| Formula | System | Method | Remark | Electronic energy change of the reaction, ΔE [eV] | Reaction free energy at 200 °C with each gas at 1 bar [eV] | Reaction free energy at 300 °C with each gas at 1 bar [eV] | Reaction free energy at 400 °C with each gas at 1 bar [eV] |
|---|---|---|---|---|---|---|---|
| the reaction Rh(acac)(CO)2(g) + 6 HCOOH(g) → Rh(s) + 13 CO(g) + 13/2 H2(g) + 3 H2O(g) | acac: acetylacetonate | rev-vdW-DF2 | this method missed its lab check, putting depositions too far uphill | 14.23 | 1.70 | -0.48 | -2.66 |
| reaction Ir(CH2CHCH2)3(g) + 21 N2O(g) → Ir(s) + 9 CO2(g) + 9/2 H2(g) + 21 N2(g) + 3 H2O(g) | - | r2SCAN+rVV10//rev-vdW-DF2 | this method missed its lab check, putting depositions too far uphill | -51.75 | -63.97 | -66.16 | -68.40 |
| overall reaction MoCl4(g) + (4/3) SiH3CH3(g) = Mo(s) + (4/3) SiCl3CH3(g) + 2 H2(g) | - | rev-vdW-DF2 | this method missed its lab check, putting depositions too far uphill | -3.03 | -3.33 | -3.38 | -3.44 |
| the reaction Ru(Me-amd)2(CO)2(g) + 8 O3(g) → Ru(s) + 4 CO2(g) + 4 HCN(g) + 2 CO(g) + 7 H2(g) + 8 O2(g) | Me-amd: N,N'-dimethylacetamidinate | RPBE//rev-vdW-DF2 | this method missed its lab check, putting depositions too far uphill | -19.66 | -31.79 | -33.96 | -36.13 |